When monoclinic Nb2O13Se4 [Pc] is calculated with at 0 K, r²SCAN, the maximum rij^S is 2.32 pm/V, the largest clamped electro-optic figure of merit n³r/ε with ε along the field is 1.43 pm/V and the constant-strain EO figure of merit n³r in the most favorable direction is 18.9 pm/V.

When B3 CaSe is calculated with at 0 K, r²SCAN, the maximum rij^S is 3.05 pm/V, the largest clamped electro-optic figure of merit n³r/ε with ε along the field is 3.54 pm/V and the constant-strain EO figure of merit n³r in the most favorable direction is 21.2 pm/V.

When monoclinic CdMg2Te5Zn2 [C2] is calculated with at 0 K, r²SCAN, the maximum rij^S is 4.14 pm/V, the constant-strain EO figure of merit n³r in the most favorable direction is 67.9 pm/V and the largest clamped electro-optic figure of merit n³r/ε with ε along the field is 7.38 pm/V.

We ran at 0 K, r²SCAN on tetragonal GaInS4Zn [I-4] and found that its maximum rij^S is 3.45 pm/V, its largest clamped electro-optic figure of merit n³r/ε with ε along the field is 4.98 pm/V and its constant-strain EO figure of merit n³r in the most favorable direction is 43.7 pm/V.

We ran at 0 K, r²SCAN on scheelite-type Mo2NaNdO8 and found that its maximum rij^S is 2.68 pm/V, its largest clamped electro-optic figure of merit n³r/ε with ε along the field is 1.83 pm/V and its constant-strain EO figure of merit n³r in the most favorable direction is 20.1 pm/V.

When tetragonal CuN3 [I41/amd] is calculated with at 0 K, the Pockels tensor, the maximum rij^S is 0.00 pm/V, the best-direction ratio of clamped n³r to the dielectric constant along the field is 0.00 pm/V and the max. n³r^S is 0.00 pm/V.

When orthorhombic K6O23Si10 [Amm2] is calculated with at 0 K, r²SCAN, the maximum rij^S is 1.51 pm/V, the constant-strain EO figure of merit n³r in the most favorable direction is 5.34 pm/V and the largest clamped electro-optic figure of merit n³r/ε with ε along the field is 0.68 pm/V.

When orthorhombic BaGaNdO4 [P212121] is calculated with at 0 K, r²SCAN+rVV10, the maximum rij^S is 0.97 pm/V, the constant-strain EO figure of merit n³r in the most favorable direction is 8.0 pm/V and the best-direction ratio of clamped n³r to the dielectric constant along the field is 0.47 pm/V.

We ran at 0 K, r²SCAN on defect chalcopyrite Ga2Se4Zn and found that its maximum rij^S is 3.85 pm/V, its largest clamped electro-optic figure of merit n³r/ε with ε along the field is 6.89 pm/V and its constant-strain EO figure of merit n³r in the most favorable direction is 67.2 pm/V.

We ran at 0 K, r²SCAN on AgAsO2 [C2] and found that its maximum rij^S is 1.13 pm/V, its best-direction ratio of clamped n³r to the dielectric constant along the field is 0.87 pm/V and its max. n³r^S is 9.5 pm/V.

When orthorhombic O17Pb15Ti [Pmm2] is calculated with at 0 K, r²SCAN+rVV10, the maximum rij^S is 1.19 pm/V, the max. n³r^S is 17.4 pm/V and the best-direction ratio of clamped n³r to the dielectric constant along the field is 1.44 pm/V.

We ran at 0 K, r²SCAN+rVV10 on cubic ordered Mg0.75Zn0.25Te [P-43m] and found that its maximum rij^S is 2.16 pm/V, its max. n³r^S is 28.4 pm/V and its best-direction ratio of clamped n³r to the dielectric constant along the field is 3.56 pm/V.

When tetragonal BCuS2 [I-42d] is calculated with at 0 K, r²SCAN, the maximum rij^S is 0.78 pm/V, the largest clamped electro-optic figure of merit n³r/ε with ε along the field is 1.86 pm/V and the constant-strain EO figure of merit n³r in the most favorable direction is 16.8 pm/V.

When tetragonal Ga2SiTe [I-42d] is calculated with at 0 K, r²SCAN, the maximum rij^S is 4.46 pm/V, the best-direction ratio of clamped n³r to the dielectric constant along the field is 13.10 pm/V and the max. n³r^S is 192.2 pm/V.

When tetragonal FGe4Na5Nd4O16 [I-4] is calculated with at 0 K, r²SCAN+rVV10, the maximum rij^S is 0.58 pm/V, the constant-strain EO figure of merit n³r in the most favorable direction is 3.26 pm/V and the best-direction ratio of clamped n³r to the dielectric constant along the field is 0.23 pm/V.

When tetragonal AgCdCuSiTe4 [I-4] is calculated with at 0 K, r²SCAN, the maximum rij^S is 7.48 pm/V, the largest clamped electro-optic figure of merit n³r/ε with ε along the field is 19.42 pm/V and the constant-strain EO figure of merit n³r in the most favorable direction is 232.8 pm/V.